Computed values

O2 Pt1 Rh1 [R-3m, rhombohedral] was studied in DFT-PBEsol, where its volume equals 11.7 Å³ per atom.
Within r2SCAN+rVV10, MgHfF6 [R-3] is found to have a volume of 13.5 Å³ per atom.
Ca1 Na2 O7 Ta2 [I4/mmm, tetragonal] was studied in DFT-r2SCAN, where its volume equals 13.1 Å³ per atom.
Within DFT-PBEsol, Ge1 Ni3 Te2 [P6₃/mmc, hexagonal] is found to have a volume of 17.7 Å³ per atom.